A Zr_Ta center in B-Ta2O5 was studied in DD-RSH-CAM (remark: this method missed its lab check), where its highest stable charge equals 1 e and its lowest stable charge equals -1 e.

Within HSE06, I on As's site in zinc-blende GaAs in F-43m (remark: a further charge may be stable) is found to have a highest stable charge of 2 e and a lowest stable charge of 0.00 e.

Within HSE06, a Ni_i center in tetragonal BaTiO3 in #99 (remark: the perfect host is probably unstable at 0 K; a lower state may be missing; a further charge may be stable; this method missed its lab check) is found to have a highest stable charge of 3 e and a lowest stable charge of 0.00 e.

Within r2SCAN with HSE06 band edges, an O_N center in BN in #216 (remark: a further charge may be stable; this method missed its lab check) is found to have a highest stable charge of 1 e and a lowest stable charge of 0.00 e.

A Rh_Ge center in GeSi3 in #115 (an ordered alloy) was studied in HSE06 (remark: this method missed its lab check), where its highest stable charge equals 1 e and its lowest stable charge equals -1 e.

Vanadium (V, which isn't a vacancy) on Zr's site in ZrO2 in P42/nmc was studied in r2SCAN with HSE06 band edges (remark: a further charge may be stable; this method missed its lab check), where its highest stable charge equals 1 e and its lowest stable charge equals -2 e.

Within r2SCAN+rVV10 with HSE06 band edges, a Zn_W center in 2H-WSe2 in #194 (remark: a charge may not be stable) is found to have a highest stable charge of 1 e.

A Rh_Ga center in ZnInGaO4 in #160 was studied in DD-RSH-CAM, where its highest stable charge equals 2 e and its lowest stable charge equals -1 e.

Within HSE06, interstitial H in alpha-quartz GeO2 in P3121 (remark: not checked against measurements) is found to have a highest stable charge of 1 e and a lowest stable charge of -1 e.

A Ni_Sr center in cubic SrTiO3 was studied in DD-RSH-CAM (remark: this method missed its lab check), where its highest stable charge equals 2 e.

Within r2SCAN+rVV10 with HSE06 band edges, Li on Ge's site in alpha-GeTe in R3m (remark: this method missed its lab check) is found to have a highest stable charge of 0.00 e and a lowest stable charge of -1 e.

A Mo_Al center in cubic AlP was studied in r2SCAN with HSE06 band edges, where its highest stable charge equals 1 e.